At the r2SCAN meta-GGA level, ZrCu6Zn6 (Immm, #71) shows a unscreened plasma energy of free electrons of 4.48 eV, a least unscreened plasma energy over polarisations of 4.22 eV, a lowest plasmon of 13.52 eV, a plasmonic quality −ε1/ε2 at 633 nm of 0.88, a sunlight absorbed by an opaque piece of 28 % and a daylight through a 10 nm film of 31 %.
At the r2SCAN meta-GGA level, Rh3CuGa4 (I4/mmm) shows a unscreened plasma energy of free electrons of 4.06 eV, a least unscreened plasma energy over polarisations of 3.45 eV, a lowest plasmon of 18.23 eV, a plasmonic quality −ε1/ε2 at 633 nm of 0.27, a sunlight absorbed by an opaque piece of 42 % and a daylight through a 10 nm film of 31 %.
At the r2SCAN+rVV10 level, (ClO2)GeF5 (C2221, #20) shows a nearest neighbours (Cl–O) of 1.41 Å and a nearest neighbours (Ge–F) of 1.74 Å.
At the r2SCAN meta-GGA level, YbBe2Si2 (P4/nmm, #129) shows a permittivity at 633 nm (ε1) of 1.5 and a permittivity at 633 nm (ε2) of 21.
At the r2SCAN meta-GGA level, SrIr2Sb2 (P21/m) shows an interband ε2 (0.5 eV) of 54, an interband ε2 (0.75 eV) of 39, an interband ε2 (1 eV) of 34, an interband ε2 (1.25 eV) of 27, an interband ε2 (1.5 eV) of 21 and an interband ε2 (2 eV) of 13.
According to r2SCAN meta-GGA, Sc4ON (Imma) has a quadrupole coupling size (N) of 0.181 MHz and a highest NQR line (N) of 0.141 MHz.
At the r2SCAN+rVV10 level, GdCl3·6H2O (P2/c, #13) shows an electrons per atom (filled shells, H 1s) of 0.4, a band centre from the valence band top (filled shells, H 1s) of -6.21 eV, an electrons per atom (filled shells, Cl 3p) of 5.6 and a band centre from the valence band top (filled shells, Cl 3p) of -0.53 eV.
According to r2SCAN+U, YbFeTeO6 (P-31c, #163) has a mean electron mass of 11.00 m_e.
At the r2SCAN meta-GGA level, Rh2AlSi (Cmcm, #63) shows an interband ε2 (0.5 eV) of 33, an interband ε2 (0.75 eV) of 25, an interband ε2 (1 eV) of 22, an interband ε2 (1.25 eV) of 16, an interband ε2 (1.5 eV) of 13 and an interband ε2 (2 eV) of 10.
At the r2SCAN+U shifted to the HSE06 gap level, Sr(VO)2(PO4)2·4H2O (Cc, #9) shows an onset of direct absorption at 1 per μm of 4.09 eV, a theoretical onset above band gap of 0.29 eV, an onset of direct absorption at 10 per μm of 6.52 eV, a direct absorption at 589 nm of 0.00 per μm and an efficiency of an ideal solar cell 0.5 μm thick by direct absorption of 0.0 %.
At the r2SCAN meta-GGA level, CeOF2 (P4/mmm, #123) shows an electron mass (in the ab plane) of 9.9 m_e.
According to r2SCAN+rVV10, 121Sb Mössbauer spectroscopy of Ba3Zn2Bi2Sb2 (C2/m, #12) has an isomer shift against InSb (Sb) of 0.33 mm/s, a quadrupole coupling (Sb) of -16.14 mm/s, a field gradient Vzz (Sb) of 36.8 ×10²¹ V/m² and a field gradient's asymmetry (Sb) of 0.63.
According to r2SCAN+U, NaPuW2O8 (I-4, #82) has a sizes of spin moments (with spin-orbit coupling, Pu) of 4.31 μB and a net spin moment (with spin-orbit coupling) of 4.84 μB per formula unit.
According to r2SCAN meta-GGA, BaMg2NiZn (P4/mmm) has a field gradient Vzz (Zn) of -10.1 ×10²¹ V/m², a field gradient's asymmetry (Zn) of 0.00, a quadrupole coupling size (Zn) of 29.7 MHz and a highest NQR line (Zn) of 8.92 MHz.
At the r2SCAN meta-GGA level, SrHAsO4 (P2/c, #13) shows a field gradient Vzz (Sr) of 4.02 ×10²¹ V/m², a field gradient's asymmetry (Sr) of 0.52, a quadrupole coupling size (Sr) of 29.7 MHz, a highest NQR line (Sr) of 4.83 MHz, a field gradient Vzz (H) of -0.42 ×10²¹ V/m² and a field gradient's asymmetry (H) of 0.99.
At the r2SCAN+rVV10 shifted to the HSE06 gap level, Ge3F8 (P21/c, #14) shows an onset of direct absorption at 1 per μm of 5.97 eV, a theoretical onset above band gap of 0.10 eV, an onset of direct absorption at 10 per μm of 6.38 eV, a direct absorption at 589 nm of 0.00 per μm and an efficiency of an ideal solar cell 0.5 μm thick by direct absorption of 0.0 %.
According to r2SCAN meta-GGA, CaAu9Al2 (I41/amd, #141) has a states at the Fermi level per eV per atom of its element (Ca 3d) of 0.39, a states at the Fermi level per eV per atom of its element (Au 5d) of 0.096 and a states at the Fermi level per eV per atom of its element (Al 3p) of 0.49.
At the r2SCAN meta-GGA level, YIn2Sn (P4/mmm) (remark: metallic, and in good metals electrons carry most of the heat) shows a bulk over shear modulus of 2.81, a longitudinal sound speed of 3.54 km/s, a transverse sound speed of 1.74 km/s, a mean sound speed of 1.95 km/s, a Debye temperature of 199 K and a minimum lattice thermal conductivity of 0.46 W/(m K).
At the r2SCAN+rVV10 shifted to the HSE06 gap level, Eu4OI6 (P63mc) shows a refractive index at 589 nm (across c) of 2.14 and a refractive index at 589 nm (along c) of 2.16.
According to r2SCAN meta-GGA, Ta2Mn3Ge (P63/mmc, #194) has a states at the Fermi level of 0.75 per eV per atom.
According to r2SCAN meta-GGA, VNiPt2 (P4/mmm, #123) has a volume of 14 Å³/atom.
At the r2SCAN meta-GGA level, Zr5CoSn3 (P63/mcm, #193) shows a resistivity times mean free path along worst axis of 37.2 ×10⁻¹⁶ Ω m² and a spin polarisation of current of -3 %.
At the r2SCAN meta-GGA level, Th2O(PO4)2 (Cmce) shows an electron mass (along a) of 2.3 m_e, an electron mass (along c) of 4.3 m_e and an electron mass (along b) of 19 m_e.
According to r2SCAN meta-GGA, CmSb5O12 (R-3m, #166) has a nearest neighbours (Sb–O) of 1.98 Å and a nearest neighbours (Cm–O) of 2.66 Å.
At the r2SCAN+rVV10 level, RbTl2F3 (Pmc21, #26) shows a hole mass (along a) of 1.3 m_e, a hole mass (along c) of 1.6 m_e and a hole mass (along b) of 6.7 m_e.
According to r2SCAN meta-GGA, YAg2Al2 (I4/mmm, #139) has an electrons per atom (filled shells, Y 4d) of 2.0, a band centre from the Fermi level (filled shells, Y 4d) of -1.80 eV, an electrons per atom (filled shells, Ag 4d) of 9.7, a band centre from the Fermi level (filled shells, Ag 4d) of -5.48 eV, an electrons per atom (filled shells, Al 3p) of 2.6 and a band centre from the Fermi level (filled shells, Al 3p) of -2.58 eV.
According to r2SCAN meta-GGA, Tl4CdV5O15Cl (P4) has an electrons per atom (filled shells, Tl 6s) of 1.9, a band centre from the valence band top (filled shells, Tl 6s) of -2.36 eV, an electrons per atom (filled shells, Tl 6p) of 0.5, a band centre from the valence band top (filled shells, Tl 6p) of -2.61 eV, an electrons per atom (filled shells, Cd 4d) of 9.9 and a band centre from the valence band top (filled shells, Cd 4d) of -6.32 eV.
At the r2SCAN meta-GGA level, Nb2MoRu5B2 (P4/mbm, #127) shows an electrons per atom (filled shells, Nb 4d) of 4.0, a band centre from the Fermi level (filled shells, Nb 4d) of -2.94 eV, an electrons per atom (filled shells, Mo 4d) of 5.0, a band centre from the Fermi level (filled shells, Mo 4d) of -3.39 eV, an electrons per atom (filled shells, Ru 4d) of 7.2 and a band centre from the Fermi level (filled shells, Ru 4d) of -3.38 eV.
According to r2SCAN meta-GGA, HfMoGe (Pnma) has an energy of formation of -0.6 eV/atom.
At the r2SCAN shifted to the HSE06 gap level, K2NiF4-type Ca2GeO4 (I4/mmm, #139) shows a refractive index at 589 nm (across c) of 1.87 and a refractive index at 589 nm (along c) of 1.90.
According to r2SCAN+rVV10, Ag2MgSnSe4 (I-4, #82) has an elastic constant (C16) of -0.2 GPa.
According to r2SCAN meta-GGA, DyIrGe (Pnma, #62) has a field gradient Vzz (Ge) of 4.29 ×10²¹ V/m², a field gradient's asymmetry (Ge) of 0.46, a quadrupole coupling size (Ge) of 20.3 MHz and a highest NQR line (Ge) of 3.33 MHz.